Calculations on an aluminum–aluminum defect pair (Al_Si–Al_Si) in silicon (Si) (charge -1, spin 1/2, about D3d symmetry, nucleus: Si with 4 Si at 2.35 to 2.36 Å, 5.86 Å from the atom with the most spin, mean of 6 alike) with r2SCAN on HSE06 geometries (remark: the isotropic part lacks core polarization) yield an isotropic hyperfine constant a(²⁹Si) of -8.38 MHz and an anisotropic part b of the silicon-29 hyperfine interaction (where A∥ = a + 2b) of -1.50 MHz.